Simulation summary

Crystal & Space group & Case & Functional & Remark & Result \\
\hline
gas-phase dissociation Sn(nBu)Cl3 → SnCl3 + nBu & - & - & ωB97M-V//ωB97X-D3(BJ) & not checked against measurements & bond strength (BDE, 0 K) 2.86 eV \\
an isolated pair of neutral Te and Ir atoms & - & lowest electronic state found, positive if the Ir end is positive & scalar-relativistic r²SCAN & - & μ at 1.5 Å separation -0.44 D; μ at 1.6 Å separation -0.27 D; μ at 1.8 Å separation -0.18 D; μ at 2 Å separation 0.91 D; μ at 2.2 Å separation 0.99 D \\
CCHCHCCHCO/Ir(111) & - & - & rev-vdW-DF2 & - & net QTAIM charge on the adsorbate -0.71 e; ΔΦ upon adsorption (1 adsorbate per 1.03 nm²) -0.47 eV; largest harmonic frequency of the adsorbed species 3071 cm-1 \\
Si-for-Ga substitution near the interface of a-SiO2 capping a-InGaZnO4 (model 2) & - & z = 4.2 Å into amorphous InGaZnO4, with z = 0 at interface 1 & HISS & one site in one model; shallow levels aren't counted & charge state stable throughout the band gap of amorphous InGaZnO4 1 e \\
Si44N62H26 model of a-SiN:H with 20% hydrogen content & - & one triplet O2 molecule, in a ring of 7 Si and 7 N atoms at the bottleneck of a single cell, with a closest contact of 2.18 Å (O–H), centered 1.92 Å from the nearest atom in the unperturbed amorphous structure & rev-vdW-DF2 on r²SCAN+rVV10 geometries & not checked against measurements; the glass is a bond-switching model; the search can miss sites where the gas takes an electron or reacts; for the intact gas, which may also react with the glass; the gas is partly an ion, which semilocal DFT favours & bottleneck energy of the easiest permeation path through the glass, relative to the permeant in vacuum 2.05 eV; overall diffusion barrier along the optimal minimum-energy path (MEP) through the glass, referenced to the lowest-energy site 1.78 eV \\
amorphous SiO2 with 4.1 OH per nm² & - & HfI4 adsorbed on a full inhibitor layer of acetic acid (bound by AcOH + OH* → C2H3O2* + H2O; 3.4 per nm²), 1.45 nm² cell & transition-state theory on r²SCAN+rVV10 & not checked against measurements; one patch of a glass that a learned potential made; the slab has a lower form; with estimated vibrations & Ea(molecular desorption, 250 °C) in the Arrhenius rate law 1.45 eV; log10 of the attempt frequency for molecular desorption in s⁻¹ at 250 °C 17.7; lg(k_des/s⁻¹), molecular desorption, T = 150 °C 0.4; lg(k_des/s⁻¹), molecular desorption, T = 250 °C 3.7; lg(k_des/s⁻¹), molecular desorption, T = 350 °C 5.9 \\
the gas-phase reaction SiH3(OEt) → SiH3 + OEt & - & - & a collision-limit estimate on PBE0-D3(BJ) & not checked against measurements & log10 of the upper limit to the high-pressure-limit rate constant (s⁻¹) at 200 °C -28.4; log10 of the upper limit to the high-pressure-limit rate constant (s⁻¹) at 300 °C -20.1; log10 of the upper limit to the high-pressure-limit rate constant (s⁻¹) at 400 °C -14.3 \\
CoSi2 & Fm-3m & fluorite-type structure, in shear on (001) along [100], other stresses relaxed & DFT (r2SCAN) & past the first instability in r2SCAN & shear force per unit deformed area at 28% shear strain 14.0 GPa; shear force per unit deformed area at 29.1% shear strain 14.2 GPa; shear force per unit deformed area at 30.3% shear strain 14.1 GPa; shear force per unit deformed area at 31.5% shear strain 13.6 GPa \\
removal of one sulfur atom from an isolated ReS3 molecule to leave ReS2 & - & - & B2GP-PLYP-D3(BJ)//ωB97X-D3(BJ) & not checked against measurements; spin-contaminated & bond strength (BDE, 0 K) 5.25 eV \\
Br_Si in ZrSi2(021) (Si termination, depth 5.3 Å) & - & axes c < a < b & rev-vdW-DF2 & - & height of Br relative to the top atomic plane of the clean surface -5.21 Å; Br displacement from the ideal lattice site 0.09 Å; d_min(Br–Zr) 2.82 Å; d_min(Br–Si) 2.84 Å; Br Bader charge -0.64 e; greatest distance moved by a host atom 0.32 Å \\
gas-phase reaction of TaCl5 with (CH3)3CNH2 to form Ta((CH3)3CNH)Cl4 by proton transfer and HCl elimination & - & - & transition-state theory with Eckart tunneling on ωB97M-V//ωB97X-D3(BJ) & this method missed its lab check on rates & log10 of the high-pressure-limit rate constant (cm³ molecule⁻¹ s⁻¹) at 100 °C -19.4; log10 of the high-pressure-limit rate constant (cm³ molecule⁻¹ s⁻¹) at 200 °C -18.5; log10 of the high-pressure-limit rate constant (cm³ molecule⁻¹ s⁻¹) at 300 °C -17.9; log10 of the high-pressure-limit rate constant (cm³ molecule⁻¹ s⁻¹) at 400 °C -17.4 \\
the aqueous cleavage of the Si-N bond of Si(OH)3-NHSi(CH3)3 (a cluster model of SiCN) by OH⁻ & - & 3 further explicit waters, etchant at 1 mol/L, associative path & LC-ωPBE-D3(BJ)/SMD//B3LYP-D4 & this method missed its lab check & relative Gibbs energy of the pre-reactive complex (25 °C, separated reactants as zero) -0.4 kJ mol⁻¹; G(TS1) − G(separated reactants) for Si–O formation at 25 °C 49.2 kJ mol⁻¹; G(first intermediate, adduct) − G(separated reactants) at 25 °C 30.7 kJ mol⁻¹; relative free energy of the second transition structure (H transfer) at 25 °C, with the sum of the isolated reactants set to zero 56.2 kJ mol⁻¹; Gibbs free energy of the second intermediate (adduct) relative to the separated reactants at 25 °C 34.5 kJ mol⁻¹; relative Gibbs energy of TS3 (Si-N scission and H transfer, 25 °C, separated reactants = 0) 42.1 kJ mol⁻¹ \\
TiN(111), with a full layer of O in the places of the next N, and H on one O in three & - & Al atom (in C5H14AlO; bonded to O and 2 C, and to O of the surface) of reacted AlMe2(OiPr) (turned into C5H14AlO (with H from the slab, on O)), coverage 1.08 per nm² & r²SCAN on r²SCAN+rVV10 geometries & an idealized termination; other products may be lower; the hole is probably overscreened in this small cell & Bader charge on Al in the core-hole state, including the charge of the hole 2.61 e; ΔN_Bader of the adsorbate (core-hole state minus ground state, overestimates charge transfer) 0.32 \\
cubic palladium & No. 225 & Cl_i migration & PBEsol + harmonic transition-state theory on rescaled r²SCAN geometries and vibrations & not checked against measurements; run without spin, though r2SCAN would give the crystal moments; most of the impurity would be trapped at vacancies, so a measured diffusivity would be lower & log10 diffusivity (m²/s, T = 100 °C) -13.8; log10 diffusivity (m²/s, T = 400 °C) -10.5; log10 diffusivity (m²/s, T = 800 °C) -8.9; diffusion activation energy Q (from the slope of the Arrhenius plot at 400 °C) 0.56 eV; log₁₀[D₀/(m² s⁻¹)] at 400 °C -6.3 \\
adatom of aluminum on the Al-terminated (111) facet of RhAl in the CsCl structure & - & bulk-truncated surface, most stable termination & RPBE + transition-state theory with r²SCAN vibrations & the same calculation in r2SCAN missed its lab check on pure metals' adatoms; this ideal face wouldn't be stable in equilibrium & log10 of the surface-defect hopping diffusivity in cm²/s at 300 °C -9.0 \\
2×1-reconstructed Si(100) with both atoms of each dimer terminated by one H apiece & - & reaction TiBr4 → TiBr3* + Br* (opening one of the surface's Si-Si bonds), 1.18 nm² periodic slab, gas held at 10 Pa & transition-state theory on rev-vdW-DF2//r²SCAN+rVV10 & this method missed its lab check on sticking probabilities; the product can fall back, so it assumes a further step that takes 1 s; with estimated vibrations & log10 of the net turnover frequency in s⁻¹ at 150 °C, neglecting competing reactions -20.0; log10 of the net turnover frequency in s⁻¹ at 250 °C, neglecting competing reactions -18.8; log10 of the net turnover frequency in s⁻¹ at 350 °C, neglecting competing reactions -18.0; log10 of the net turnover frequency in s⁻¹ at 450 °C, neglecting competing reactions -17.4 \\
aqueous [Au(C3H4N2)(OH)] complex & - & linear, singlet, ligand bound by 1 ring N, protonated at ring N; ligand, in any protonation state: imidazole & ωB97M-V/SMD//B3LYP-D4 with no outer waters & - & Au–ligand Wiberg bond order (ring N donor) 0.39; Wiberg bond order of the Au–hydroxide bond 0.42 \\
gas-phase reaction Zn(C2H5)(hfac) → Zn(C2H5) + hfac & - & hfac: hexafluoroacetylacetonate & CCSD(T)//PBE0-D3(BJ) & not checked against measurements & molar reaction enthalpy at 298 K 445.1 kJ mol⁻¹ \\
the gas-phase ion-pair formation e⁻ + MgH(NH2) → Mg(NH2)⁺ + H⁻ + e⁻ & - & - & B2GP-PLYP-D3(BJ)//ωB97X-D3(BJ) & not checked against measurements & thermochemical onset at 0 K 9.49 eV \\
the aqueous cleavage of the Ga-P bond of Ga(OH)2(H2O)-PH2 (a cluster model of GaP) by water & - & 2 further explicit waters, in pure water, hydrolysis & ωB97M-V/C-PCM//B3LYP-D4 & this method missed its lab check; the change with temperature is unreliable; the metal has fewer neighbors than in many solids, so may react far more easily than its film; the metal may hold too few waters; ωB97M-V's barriers on metals are below measured ones & per-bond log10 TST rate (rate in s⁻¹) in water alone at T = 80 °C 2.0; per-bond log10 TST rate (rate in s⁻¹) in water alone at T = 160 °C 2.7 \\
a-Hf0.5Zr0.5O2/a-SiO2 stack & - & model's only O atom bonded to two Hf in the amorphous Hf0.5Zr0.5O2 in a stack & PBEsol on HSE06 geometries & atoms' shifts narrowly missed their lab check; one small model of the interface & O 1s binding energy shift in the initial-state approximation, relative to the average binding energy in the interior of the amorphous Hf0.5Zr0.5O2 -0.19 eV \\
gas-phase reaction W(OEt)6 + H2O → W(OH)(OEt)5 + EtOH & - & - & transition-state theory on PBE0-D3(BJ) & not checked against measurements; the barrier from the reactants' complex may be much higher & log10(k_obs/s⁻¹) under pseudo-first-order conditions, 100 Pa co-reactant, 200 °C -6.6; log10(k_obs/s⁻¹) under pseudo-first-order conditions, 100 Pa co-reactant, 300 °C -5.2; log10(k_obs/s⁻¹) under pseudo-first-order conditions, 100 Pa co-reactant, 400 °C -4.3 \\
wurtzite-type AlN with gadolinium substituted on 16.7% of the cation sites & - & film orientation (0001), +1% biaxial strain, single quasi-random Al40Gd8N48 supercell, mono-domain & r²SCAN+rVV10 & this method missed its lab check & d33,f along the film normal 6.21 pm/V \\
β-silicon nitride & - & (H_i–C_Si) defect complex, charge -3, C1 symmetry, local vibrational mode: the 3rd highest of 3 found about its light atoms, a bend or wag of H across its bond to C & DFT (r2SCAN) & further local modes may be missing & Δω_harm (¹²C→¹³C at defect C) -3.3 cm-1; isotopic shift in harmonic frequency on replacing ¹⁴N with ¹⁵N at a site 1.53 Å from the defect's C -2.8 cm-1 \\